Simulation summary

Compound  Symmetry  Case  Functional  E_strain [meV/atom]  σ_uniaxial (tensile > 0) [GPa]
NbAl5  P6322  +1.6% strain along [0001], no Poisson relaxation  AM05  2.272  3.119